Calculated properties

Task: estimate the r2SCAN meta-GGA result for an O atom (bonded to 3 Ga and 1 Zn; to 3 Ga without the defect; 3.04 Å from the defect) at interstitial H (charge -1; as H on metal; nearest metals Ga at 1.5 Å, Ga at 2.6 Å, Ga at 2.6 Å, In at 2.9 Å and Zn at 3.2 Å) in amorphous In-Ga-Zn oxide (In:Ga:Zn = 1:4:1) (remark: not checked against measurements; a learned potential made the glass; usually not the lowest form at this charge; includes a lasting rearrangement of the glass; without the cell's charged background, about 0.2 eV higher per unit of positive charge; with the core hole its sign may differ).
Answer: initial-state O 1s binding energy relative to the average for oxygen in the defect-free film -0.08 eV and change in the atom's initial-state O 1s binding energy on introducing the defect -0.28 eV

Q: What does RPBE on r²SCAN geometries give for Zr diffusion via vacancies in TaSi2 (tantalum silicide) (P6222, hexagonal) (substitutional on the Ta site, paired with V_Ta) (remark: not checked against measurements)?
A: The Eb(solute–vacancy), with Eb > 0 for attraction is 0.10 eV.

Task: estimate the RPBE//r²SCAN+rVV10 result for the removal of one surface atom as Au(g) on Au(111) surface carrying 1.1 adsorbed fluorine atoms per nm², with no termination before adsorption (0.87 nm² slab cell) (remark: not checked against measurements; an upper bound).
Answer: removal energy at the easiest site found, with any ligands taken from the surface 2.71 eV

Task: estimate the CCSD(T)//ωB97X-D3(BJ) result for the gas-phase ligand exchange VOCl3 + SiH(CH3)3 → VH(O)Cl2 + SiCl(CH3)3 (remark: not checked against measurements; its basis overbinds saddles with such heavy atoms, so the barrier is probably too low).
Answer: ΔH‡ (298 K, singlet path, vs. separated reactants) 72.4 kJ/mol

Q: What does r²SCAN with semicore states give for a Ga atom (bonded to 5 O at 1.89 to 1.97 Å) in amorphous In-Ga-Zn oxide (In:Ga:Zn = 1:2:1) (defect-free, quenched sample 7) (remark: such values missed their lab check; a learned potential made the glass)?
A: The ⁷¹Ga NMR quadrupolar coupling parameter C_Q is -10.7 MHz.

Q: What does r²SCAN ΔSCF on r²SCAN+rVV10 geometries give for a C atom (in C6H16HfN2; bonded to 3 H and N; one of 2 alike) of the adsorbed product of the step O-H* + O-Hf(NEtMe)3* → (O)2Hf(NEtMe)2* + HNEtMe (earlier: Hf(NEtMe)4 binds at O-H and loses NEtMe as HNEtMe) on amorphous InGaZnO4 with 6.9 OH per nm² (coverage 0.86 per nm²) (remark: its lab check passed, but had no case like this; one small patch, and a learned potential made the glass; the surface is metastable, as it has a lower form; the product may have lower forms)?
A: The EB(C 1s) (adsorbate-free surface E_vac = 0, calibrated to one experimental line) is 290.83 eV.

Task: estimate the LAK on r²SCAN geometries result for an O atom (bonded to 3 Ga; 2.43 Å from the defect) at an O vacancy with one H 2.6 Å away (charge -1; as H on metal; the missing O was bonded to 4 Ga; the metals nearest to the vacant site are Ga at 1.5 Å, Ga at 1.8 Å, Ga at 2.3 Å, Ga at 2.3 Å and Ga at 3.3 Å) in a-Ga2O3 (remark: such values missed their lab check; a learned potential made the glass; metals trap two of the electrons).
Answer: ¹⁷O C_Q 4.19 MHz

Q: What does harmonic transition-state theory on rev-vdW-DF2 give for the reaction RhCp(CO)2* → RhCp(CO)* + CO* on Rh(111) precovered with 7.6 CO per nm² (1.57 nm² cell) (remark: this method missed its lab check on clean surfaces' barriers; may be too fast, as any rise to the separated fragments isn't counted)?
A: The log10 k_fwd (s⁻¹) at 200 °C is 12.2, the log10 k_fwd (s⁻¹) at 300 °C is 12.3, the log10 k_fwd (s⁻¹) at 400 °C is 12.4 and the log10 γ (reaction probability per gas-phase collision with the surface, no blocking by the layer, 300 °C) is 0.0.

Q: What does r²SCAN on HSE06 geometries give for the point defect S_Si in Si (charge +1, spin 1/2, about Td symmetry, nucleus: S with 4 Si at 2.44 Å, part of the defect, 2.44 Å from the atom with the most spin)?
A: The CQ(³³S) is 0.00 MHz and the ∫(ρ↑ − ρ↓) dV over the atom's Voronoi cell is 0.037 electrons.

Task: estimate the r2SCAN meta-GGA result for a nearest-neighbor N_O–Ge_Y pair in C-type Y2O3 (q = 0, 6-fold coordinated Y site, host Y–O bond lengths 2.25–2.33 Å) (remark: such values missed their lab check, which had only other elements).
Answer: initial-state Y 3d ΔBE referenced to the defect-free host (1 atom, distance to defect center 2.9 Å, algebraic minimum over 2 nonequivalent sites at that distance) -0.22 eV, initial-state chemical shift of the yttrium 3d binding energy, referenced to the perfect lattice, for the atom with the higher value of 2 distinct kinds lying 2.9 Å from the centre of the defect -0.10 eV, defect-induced change in the 3d binding energy of one yttrium atom 3.1 Å from the center of the defect (initial-state model, relative to the perfect crystal) 0.10 eV, defect-induced change in the 3d binding energy of one yttrium atom 3.6 Å from the center of the defect (initial-state model, relative to the perfect crystal) -0.12 eV, defect-induced change in the 3d binding energy of one yttrium atom 3.8 Å from the center of the defect (initial-state model, relative to the perfect crystal) -0.11 eV and defect-induced change in the 3d binding energy of one yttrium atom 4.9 Å from the center of the defect (initial-state model, relative to the perfect crystal) 0.41 eV

Task: estimate the HSE06 ΔSCF on r²SCAN+rVV10 geometries result for a Si atom (in SiH3; bonded to 3 H, and to O of the surface) of the adsorbed product of the step O-H* + SiH3(NiPr2) → O-SiH3* + HNiPr2 on 4H-SiC(0001), with one OH on each top Si atom (coverage 1.02 per nm²) (remark: not checked against measurements; an idealized termination; the product may have lower forms).
Answer: Si 2p3/2 core-level shift with respect to gaseous SiH3(NiPr2) (its Si bound to 3 H and N) -0.11 eV

Q: What does r2SCAN meta-GGA give for wz-Al0.67Sc0.33N:Zn,Hf with 8.33% Zn and 8.33% Hf as percentages of all cation sites (0 GPa, one Al24Sc16Hf4Zn4N48 quasirandom supercell, spatially uniform +P to −P switching through P6_3/mmc) (remark: not checked against measurements)?
A: The ΔEsw (switching barrier) is 56.3 meV per formula unit, the ΔE between final and initial polarization states, E_final − E_initial, with dopants kept on their original sites is 7.1 meV per formula unit and the Ps = ΔP/2 along the c axis is 98.3 μC/cm2.

Q: What does LAK on r²SCAN geometries give for an O atom (bonded to 2 Ga and 1 Zn at 1.84 to 2.14 Å) in amorphous gallium-zinc oxide (2:1 Ga:Zn) (defect-free, melt-quenched sample 5) (remark: such values missed their lab check; a learned potential made the glass)?
A: The ¹⁷O C_Q is 4.23 MHz.

Q: What does r2SCAN meta-GGA give for interstitial H near the interfaces of HfO2 over SiO2 on Si(110) (1.8 Å into the amorphous SiO2 from interface 1, the upper (110) face of Si against SiO2, bonded to 1 O at charge +1, bonded to 1 Hf + 1 Si at charge -1) (remark: one site in one model; the H stays a proton, with its electrons on the stack's own atoms; its depth differs with its charge; the same calculation in HSE06 missed its lab check)?
A: The U_eff (q = 0) is -1.08 eV.

Q: What does r2SCAN meta-GGA give for an O atom (bonded to 2 Ga and 2 Zn; 2.90 Å from the defect) at interstitial H (charge +1; as a hydroxyl; nearest metals Ga at 2.4 Å, Zn at 2.5 Å, Zn at 2.5 Å, Ga at 2.6 Å and Ga at 2.8 Å) in amorphous gallium-zinc oxide (5:1 Ga:Zn) (remark: not checked against measurements; a learned potential made the glass; without the cell's charged background, about 0.2 eV higher per unit of positive charge; with the core hole its sign may differ)?
A: The initial-state O 1s binding energy relative to the average for oxygen in the defect-free film is 0.33 eV and the change in the atom's initial-state O 1s binding energy on introducing the defect is 0.09 eV.

Q: What does HSE06 hybrid DFT give for a nearest-neighbor N_i–Zr_Al pair in AlN (aluminum nitride) (charge -1, spin 1/2, about C1 symmetry, nucleus: N with 4 Al at 1.82 to 1.96 Å, 4.5 Å from the atom with the most spin) (remark: this charge is never the stable one)?
A: The a_iso(¹⁴N) is 15.5 MHz, the dipolar hyperfine coupling T of ¹⁴N (A∥ = A_iso + 2T) is 3.07 MHz, the quadrupolar coupling constant CQ for nitrogen-14 is -0.83 MHz, the electric field gradient asymmetry parameter is 0.82, the ∫(ρ↑ − ρ↓) dV over the atom's Voronoi cell is 0.059 electrons and the PAW-sphere s spin population of the atom is 0.006 electrons.

Q: What does r²SCAN+rVV10 give for a 6-atom Fe cluster on Mo(110) (lowest heaped or upright form)?
A: The smallest Fe-Fe separation within the cluster is 2.29 Å, the shortest bond length to surface Mo is 2.41 Å, the Q_Bader of the cluster is -0.16 e, the Σm_Hirshfeld over the cluster atoms (spin only) is 17.9 μ_B and the cluster adhesion energy referenced to the unrelaxed gas-phase cluster in its supported shape (positive means bound) is 14.17 eV.

Q: What does BEEF-vdW on rescaled rev-vdW-DF2 geometries give for atomic P on the N-terminated ε-TaN(10-11) surface (P at its most stable site, 1.2 atoms/nm²) (remark: the same calculation in rev-vdW-DF2 missed its lab check on pure metals)?
A: The E_ads(P) vs. PH3(g) − 3/2 H2(g) (exothermic if < 0) is -2.00 eV.

Q: What does DD-PBE0 on HSE06 geometries give for a nearest-neighbor V_Sn–Nb_Sn pair in rutile SnO2 (charge -2, spin 1/2, about C1 symmetry, nucleus: Nb with 6 O at 1.80 to 2.17 Å, part of the defect, 5.02 Å from the atom with the most spin) (remark: transition-metal guests' couplings missed their lab check)?
A: The A_iso(⁹³Nb) is -0.14 MHz and the anisotropic hyperfine constant b of ⁹³Nb (A∥ = a + 2b) is 0.15 MHz.

Q: What does r²SCAN ΔSCF give for a hydroxyl's O at interstitial H (charge -1; with two electrons trapped on metals) in amorphous In-Ga oxide (In:Ga = 1:5) (remark: a learned potential made the glass; without the cell's charged background, about 0.2 eV higher per unit of positive charge; some sites may ionize in a larger cell; some sites aren't minima in HSE06; most sites include a lasting rearrangement of the glass; most sites are probably less stable than at charge +1)?
A: The avg. ΔBE(O 1s) (33 sites, vs. mean O BE of the defect-free film) is 0.83 eV, the O 1s chemical shift with respect to the average O 1s binding energy in the defect-free film, lowest of 33 sites is 0.16 eV, the highest of 33 site-resolved oxygen 1s binding-energy shifts, with the oxygen mean in the defect-free film taken as zero is 1.94 eV, the O 1s XPS binding-energy shift from the element's average in the defect-free film (mean over the 11 sites 2-fold coordinated by Ga) is 0.97 eV, the O 1s XPS binding-energy shift from the element's average in the defect-free film (mean over the 4 sites 3-fold coordinated by Ga) is 1.17 eV and the mean core-level binding-energy shift ΔEB of O 1s (12 sites bonded to 1 In and 1 Ga, zero at the O average of the defect-free film) is 0.62 eV.

Q: What does LDA on r²SCAN+rVV10 geometries give for a 8-cation-layer (11-20) free-standing slab of La2O3 in the hexagonal P-3m1 phase (Miller indices referred to a 3.9 × 3.9 × 6.1 Å cell, 4 H2O adsorbed per 41 Å² surface cell on each side) (remark: the same calculation in r2SCAN+rVV10 missed its lab check)?
A: The specific surface energy (mean of both faces, relative to the crystal and free H2O at 0 K) is -1.18 J m-2 and the adsorption energy per H2O relative to the bare film (negative if favorable) is -1.549 eV.

Q: What does DD-PBE0 + transition-state theory with r²SCAN prefactors give for V_O defect in amorphous In-Ga-Zn oxide, In/Ga/Zn = 1/1/4 (mean of the values at the individual sites) (remark: a learned potential made the glass; not checked against measurements; in r2SCAN it would probably ionise first at most sites; a larger cell would probably lower r2SCAN's barrier at most sites)?
A: The order of magnitude (log10) of the per-second rate of the vacancy's lowest-barrier move at 400 °C, charge state 0 is -0.8.

Task: estimate the r²SCAN on r²SCAN+rVV10 geometries result for an O atom (bonded to C, and to Si of the surface; accepting an H bond from O) of intact adsorbed MeCHO on amorphous Si2N2O with 1.7 NH2, 3.4 OH and 3.4 NH per nm² (coverage 0.85 per nm²) (remark: one small patch, and a learned potential made the glass; the surface is metastable, as it has a lower form; at best metastable, as a reacted form is lower).
Answer: ground-state q_Bader(O) -1.36 e, Q_Bader of O (final state, incl. core-hole charge) -0.79 e and screening electrons gained by the adsorbate with the core hole (Bader count, which overstates charge transfer) 0.29

Q: What does RPBE give for ZrB2 (zirconium boride) (P6/mmm, hexagonal) (AlB2 prototype, [10-10] tensile loading, all other stresses zero) (remark: not checked against measurements)?
A: The nominal tensile strain at the stress maximum is 10.9 %.